DFT results

hydroxylated (111) surface of bixbyite-type Y2O3 with a bridging OH coverage of 3.1 nm⁻², surface Y atom (bonded to 5 O, and to O of the adsorbate; 1.5 Å below the adsorbate-free surface's top heavy atom; one of 3 alike) beside the adsorbed product of the step OH* + MeSO3H → O3SMe* + H2O, θ = 0.52 nm⁻² by HSE06 ΔSCF on r2SCAN+rVV10 geometries (remark: its lab check passed, but had no case like this; its calibration, in a metal, may not carry over; the product may have lower forms; less sure for a transition metal in a compound) → Y 3d5/2 binding energy (referenced to the vacuum level of the adsorbate-free surface, calibrated to one measured line) 160.25 eV